{"compound": "low-density a-InGaZnO4 model with ρ = 5.24 g·cm⁻³", "system": "O atom (bonded to 1 In and 2 Ga at 1.82 to 2.25 Å), pristine, quenched model 6", "method": "r²SCAN with semicore states", "remark": "such values missed their lab check; a learned potential made the glass", "nuclear quadrupole coupling constant C_Q of ¹⁷O [MHz]": 4.93}